Crystal & Space group & System & Theory & Remark & Result \\
\hline
MoRu3Ge2 & P4/mmm & - & hybrid DFT (HSE06) & - & density of states within about 0.2 eV of the Fermi level 0.381 states/eV per atom; shear modulus (Hill average) 102.0 GPa; Young's modulus (Hill average) 272.9 GPa; elastic constant C11 489.4 GPa; elastic constant C12 140.2 GPa; elastic constant C13 206.4 GPa \\
LiNbO3-type ZnTiO3 & - & uniaxial [1-100] strain of -0.8% & DFT (PBEsol) & - & lowest optical phonon at the zone centre (negative if imaginary) 123.3 cm⁻¹; mean electronic relative permittivity 6.159; long-wavelength refractive index (mean over directions) 2.482 \\
Ti2Mo2SSe7 & P3m1 & - & rVV10 & - & energy of formation -0.8 eV/atom \\
NaLaVO4 & P4/nmm & uniaxial [001] strain of -2.25% & SevenNet-0 (machine-learned potential) & not the ground state & energy relative to the unstrained cell 1.360 meV/atom; uniaxial stress, positive in tension -1.396 GPa \\